First-principles data

- Ga2Se3 [R-3m, no. 166]: DFT-LDA softest optical mode frequency at q = 0 (negative if unstable) -89.79 cm^-1
- rock salt NaBr [Fm-3m, no. 225], +2% [001] uniaxial strain: PBEsol+D3(BJ) softest optical mode frequency at q = 0 (negative if unstable) 133.3 cm^-1, direction-averaged optical dielectric constant 2.992, zero-frequency electronic refractive index (directional average) 1.730, optical birefringence (extraordinary minus ordinary) 0.003 [observed: unstrained NaBr (Fm-3m): electronic permittivity = 2.6 (table mostly at 300 K); unstrained NaBr (NaCl type, Fm-3m): refractive index = 1.641 (at 589 nm, 291 K)]
- Cu2InGaO4 [P-3m1], +0.8% biaxial strain in the (10-10) plane: PET-OMat-S (machine-learned potential) softest optical mode frequency at q = 0 (negative if unstable) 40.57 cm^-1
- AgBiPCl, nanosheet: r2SCAN meta-GGA softest optical mode frequency at q = 0 (negative if unstable) 25.90 cm^-1
- MgZnSSe [P3m1]: MACE-MPA-0 (machine-learned potential) softest optical mode frequency at q = 0 (negative if unstable) 72.43 cm^-1
- GeTi3O8 [P312, no. 149], -1.5% [0001] uniaxial strain: r2SCAN meta-GGA softest optical mode frequency at q = 0 (negative if unstable) -45.66 cm^-1
- CaCo2SnO6 [R32, no. 155]: MACE-MPA-0 (machine-learned potential) softest optical mode frequency at q = 0 (negative if unstable) -220.5 cm^-1
- ScPdSn [F-43m], on the lattice of ThPdSn: DFT-LDA softest optical mode frequency at q = 0 (negative if unstable) 96.62 cm^-1
- Ba2LaTaO6 [R-3, no. 148], biaxially strained by +1.5% in the (0001) plane: PET-OMAD-S (machine-learned potential) softest optical mode frequency at q = 0 (negative if unstable) 89.46 cm^-1
- hcp Cu [P63/mmc], +3% uniaxial strain along [11-20]: GFN1-xTB (tight binding) softest optical mode frequency at q = 0 (negative if unstable) 64.80 cm^-1
- KLaSn2Se6 [P4/mmm, no. 123]: PET-OMAD-S (machine-learned potential) softest optical mode frequency at q = 0 (negative if unstable) -39.26 cm^-1
- C15 ZrV2, +2.4% equibiaxial strain in (001), other strain components zero: MACE-MPA-0 (machine-learned potential) softest optical mode frequency at q = 0 (negative if unstable) -69.77 cm^-1
- Mg2PCl [R3m, no. 160], biaxially strained by -1.2% in the (0001) plane: MACE-MPA-0 (machine-learned potential) softest optical mode frequency at q = 0 (negative if unstable) 46.76 cm^-1
- Cs2Sn2Cl3I3 [P-4m2, no. 115]: MACE-MPA-0 (machine-learned potential) softest optical mode frequency at q = 0 (negative if unstable) -132.4 cm^-1
- LiSrGaP2 [I-4m2, no. 119]: SevenNet-l3i5 (machine-learned potential) softest optical mode frequency at q = 0 (negative if unstable) 50.04 cm^-1
- CdIn2SiO6 [P4/mmm]: MACE-MPA-0 (machine-learned potential) softest optical mode frequency at q = 0 (negative if unstable) -368.9 cm^-1
- YGa3Al2N6 [Cm, no. 8]: PET-OMAD-S (machine-learned potential) softest optical mode frequency at q = 0 (negative if unstable) 90.30 cm^-1
- Ir3Pd [Pm-3m, no. 221]: PET-OMat-S (machine-learned potential) softest optical mode frequency at q = 0 (negative if unstable) 110.6 cm^-1
- ScAlB2N4 [R3m, no. 160]: PET-OMAD-S (machine-learned potential) softest optical mode frequency at q = 0 (negative if unstable) 96.09 cm^-1
- TiSiO4 [F-43m, no. 216]: SevenNet-0+D3(BJ) (machine-learned potential) softest optical mode frequency at q = 0 (negative if unstable) -49.61 cm^-1
- ε-CoSi: DFT (PBEsol) softest optical mode frequency at q = 0 (negative if unstable) 203.2 cm^-1
- LiAg2 [P2/m, no. 10], +1% [010] uniaxial strain: DFT-LDA softest optical mode frequency at q = 0 (negative if unstable) 48.57 cm^-1
- SbAs [R3m, no. 160], +3% shear deformation between [11-20] and [0001]: DFT-LDA softest optical mode frequency at q = 0 (negative if unstable) 115.9 cm^-1
- MnFe [P4/mmm], +0.8% uniaxial strain along [001]: MACE-MPA-0 (machine-learned potential) softest optical mode frequency at q = 0 (negative if unstable) 79.27 cm^-1